Computed values

## amorphous InGaZnO4, H atom (neighbours Ga at 1.61 Å (which has 4 O), In at 1.98 Å (5 O); nearest O at 2.45 and 2.50 Å) at an O vacancy holding one H (charge -1; as H on metal; the missing O was bonded to 2 In, 1 Ga and 1 Zn; nearest metals In at 2.1 Å, Ga at 2.1 Å, Zn at 2.2 Å, In at 2.3 Å and Zn at 3.3 Å)
HSE06 on r²SCAN geometries results
remark: such values missed their lab check, which had only other elements; a learned potential made the glass; it may ionize in a larger cell; metals trap two of the electrons, and in HSE06 such forms are almost never as stable as charge +1
²H C_Q: 0.063 MHz
ηQ: 0.52